First-principles data

SrHfO3 (Pnma) was studied in DFT-PBE (remark: doubtful: it includes the strain energy of another functional's geometry), where its ΔE relative to P4/mbm equals -11.17 meV per atom. double perovskite MgO6Sr2W (I4/m, tetragonal) was studied in TPSS (remark: doubtful: it includes the strain energy of another functional's geometry), where its ΔE relative to P4/mbm equals -180.9 meV per atom. Within SevenNet-l3i5 (machine-learned potential), O6SnSr2Zr (Fm-3m, cubic) is found to have a ΔE relative to P4/mbm of 22.02 meV per atom.